## rutile hafnium dioxide (001), 6.4 Å thick
WC results
ionization potential: 6.46 eV

## GaAl3O6 (11-20) (R-3, rhombohedral), 7.3 Å thick
r²SCAN results
ionization potential: 8.05 eV

## ScInN2 (11-20) (R-3m, rhombohedral), 8.2 Å thick
r2SCAN+D3(BJ) results
ionization potential: 4.01 eV

## beta-silicon nitride (0001), 4.4 Å thick
DFT-LDA results
ionization potential: 6.00 eV

## α-SnO (P4/nmm), sheet, 4 layers
vdW-DF-cx results
ionization potential: 4.09 eV
measured: SnO (P4/nmm): ionisation energy = 4.65 eV (film, p-type, measured in air, photoelectron spectroscopy in air)

## AlBNP (010) (Cm, monoclinic), 6.1 Å thick
GGA-PBEsol results
ionization potential: 4.99 eV

## TlSe-type thallium indium disulfide (100), 3.9 Å thick
r2SCAN+rVV10 results
ionization potential: 5.91 eV

## InGaAsSb (11-20) (P3m1, trigonal), 10.7 Å thick
r²SCAN results
ionization potential: 5.01 eV

## ZrSnS4 (P2/m, monoclinic), 2D slab, 2-layer stack
HSEsol results
ionization potential: 7.21 eV

## Ga2TeSe (R3m, rhombohedral), 2D slab, 3-layer stack
r2SCAN+D3(BJ) results
remark: doubtful
ionization potential: 4.60 eV

## potassium fluoride, thin (110)-oriented layer, t ≈ 11 Å, outermost K atoms replaced with Na
r²SCAN results
ionization potential: 6.63 eV

## 2H-SiC (P63mc), (10-10) surface, 5.4 Å film, hydrogen-capped
RPBE results
ionization potential: 5.00 eV

## MgHg2Te3 (100) (I-4m2, tetragonal), 6.9 Å thick
r²SCAN results
ionization potential: 5.27 eV

## MgZn2O3 (11-20) (P3m1, trigonal), 4.8 Å thick
GGA-PBEsol results
ionization potential: 5.70 eV

## SnGeO4 (Pmn21), (100) surface, 4.6 Å film
GGA-PBEsol results
ionization potential: 6.78 eV

## YB6 (Pm-3m), (111) surface, 4.7 Å film
r²SCAN results
ionization potential: 4.58 eV